Within r²SCAN+rVV10, the reaction Si-CH3 + HF → Si-F + CH4 of one molecule with one Si-CH3 bond in amorphous organosilicate dielectric (SiCOH) averaging 0.33 methyl groups per silicon atom (simulated as Si$_{30}$C$_{10}$O$_{55}$H$_{30}$) (single site chosen for a low-energy transition state: bond length 1.84 Å, Si under attack with 3 O and 1 C neighbors, departing C with 3 H and 1 Si neighbors and angles to the bond of 110°, 111° and 112°) (remark: barely checked against measurements; the glass is a bond-switching model; probably about 0.2 eV too low, to judge by coupled cluster on molecules) is found to have an energy of the activated complex relative to the free gas and the bare glass of 1.22 eV and an E$_{a}$ (from the molecule's lowest state next to the bond) of 1.64 eV.

Within transition-state theory on r²SCAN+rVV10, isopropoxodimethylaluminium adsorbed on a full inhibitor layer of acetylacetone (enol) (bound by Hacac → C5H7O2* + ½ H2; 2.5 per nm²), less one molecule per cell, on bare Ru(0001) (1.57 nm² cell, gas at 10 Pa) (remark: not checked against measurements; with estimated vibrations) is found to have a log10 of the equilibrium fractional coverage by the intact molecule at 250 °C, ignoring reactions of 0.0.

a single Ru adatom on bare TiN(100) was studied in r²SCAN+rVV10, where its d(ad–N), shortest, most stable site equals 1.92 Å, its elevation above the unadsorbed surface's outermost atom at the energetically lowest site equals 1.67 Å, its Bader charge at the most stable site equals -0.47 e and its abs(m$_{s}$) of the adatom from Hirshfeld partitioning, lowest-energy adsorption site equals 0.00 μ_B.

Within B2GP-PLYP-D3(BJ)//ωB97X-D3(BJ), the gas-phase ion-pair formation e⁻ + CuCp(NH3) → Cu(NH3)⁺ + Cp⁻ + e⁻ (remark: not checked against measurements) is found to have a thermodynamic threshold (T = 0 K) of 7.28 eV.